compound & symmetry & system & method & remark & result \\
\hline
YSc3O6 & R-3 & - & HSE06 & - & CBM effective mass 1.27 m_e \\
Ta2Ir5RuGe4 & I4/mmm & (001)-plane biaxial strain: +1.6% & r²SCAN & - & length of lattice vector a 4.176 Å; c-axis length 20.47 Å; calculated density 15.95 g/cc; average nearest-neighbor distance ⟨d_NN⟩ 2.636 Å; shortest center-to-vertex distance in the Ir coordination polyhedron 2.573 Å; maximum first-shell bond length around iridium 3.108 Å \\
TiMnAu6 & P4/mmm & - & r²SCAN & - & magnetic moment 0.79 μ_B/atom \\
PbCd4S3Se2 & C2/m & - & PET-OMAD-S (machine-learned potential) & - & lowest ω_opt(Γ) (< 0 if imaginary) 45.41 cm^-1 \\
HfTi2Pt4Sb4 & Ama2 & - & PET-OMat-S (machine-learned potential) & - & arithmetic mean of the Voigt and Reuss shear moduli 48.44 GPa; Hill-averaged Young's modulus 127.2 GPa; Γ-point frequency of the computational cell's topmost phonon branch 254.0 cm^-1; ΔE vs. I-42m order -2.726 meV atom⁻¹; VRH Poisson's ratio 0.314; polycrystalline longitudinal sound velocity 4.130 km/s \\
bcc elemental chromium & - & [001]–[110] shear strain: +6.75% & PBEsol+DMFT & - & maximum long-time d-shell magnetic moment in the paramagnetic phase 0.054 Bohr magnetons; maximum short-time (τ = 0) d-shell moment 1.926 Bohr magnetons; ratio of the quasiparticle effective mass to the band mass 1.232 \\
Ti2V2C3N & R-3m & - & r²SCAN+SOC & - & volume per atom 9.3 Å³ per atom \\
Sc5As4Te & Immm & - & PBEsol & - & E_form -1.38 eV per atom \\
EuCa2Sn4 & Immm & - & PBEsol & - & polycrystalline longitudinal sound velocity 3.348 km/s; transverse wave speed c_T in a polycrystalline solid 1.784 km/s; θ_D from the mean sound velocity 191.9 K \\
C4H5NO3 & P2_12_12_1 & external pressure of 3 GPa & evGW0@r²SCAN & - & calculated minimum vertical band gap 7.572 eV \\
ordered Sb2AsTe0.5S1.5 & Cm & +1.6% axial strain in the [010] direction & rev-vdW-DF2 & - & ΔE vs. the undeformed cell 1.180 meV atom⁻¹; σ_uniaxial (tensile > 0) 0.928 GPa \\
BaSr5O6 & C2/m & - & rigid-ion Morse (force field) & without LO-TO splitting & highest Γ-point phonon frequency 458 cm^-1 \\
In2AlP2As & Cm & in the unit cell of In2GaP2As & PBEsol & - & arithmetic mean of the Voigt and Reuss shear moduli 34.18 GPa; Hill-averaged Young's modulus 88.09 GPa; VRH Poisson's ratio 0.289; polycrystalline longitudinal sound velocity 5.072 km/s; transverse wave speed c_T in a polycrystalline solid 2.765 km/s \\
CF3I & Cmce & external pressure of 1.5 GPa & r²SCAN+D3(BJ) & - & CBM effective mass 6.76 m_e \\
RaMn2Bi2 & I4/mmm & - & PBEsol & not the ground state & length of lattice vector a 4.615 Å; c-axis length 13.37 Å; calculated density 8.793 g/cc; average nearest-neighbor distance ⟨d_NN⟩ 2.964 Å \\
UPSe & P4/nmm & - & HSE06 & doubtful & E_form -1.45 eV per atom \\
NaNCO & Cmcm & external pressure of 8 GPa & GLLB-SC & doubtful & harmonic mean of the directional hole effective masses 2.903 m_e \\
body-centered cubic argon & - & - & r²SCAN+D3(BJ) & doubtful & harmonic mean of the directional hole effective masses 2.877 m_e \\
MgHgTe2 & Pmn21 & +0.75% uniaxial strain along [010] & TPSSh & - & calculated minimum vertical band gap 1.278 eV \\
AuGaSTe & Cc & - & PBEsol & doubtful & CBM effective mass 0.25 m_e \\
PtFe15 & Pm-3m & -0.5% uniaxial strain along [001] & PBEsol & - & magnetic moment 2.22 μ_B/atom \\
Ba2CuF6 & I4/mmm & - & SevenNet-0 (machine-learned potential) & - & E_form -3.08 eV per atom \\
ordered PbS0.2Te0.8 & R-3m & (11-20)-plane biaxial strain: +0.75% & r²SCAN & - & harmonic mean of the directional hole effective masses 0.145 m_e; ΔE vs. the undeformed cell 0.926 meV atom⁻¹; mean in-plane stress σ_∥ (positive = tensile) 0.613 GPa \\
ordered Ca2NCl0.5I0.5 & R-3m & - & PBEsol & - & calculated energy band gap 2.13 eV \\